First-principles data

crystal & symmetry & case & functional & average volume per atom [A^3/atom] \\
\hline
C1 Si3 Sn4 & Amm2, no. 38 & +0.5% equibiaxial strain in (001) & PET-MAD-S 1.6 (machine-learned potential) & 24 \\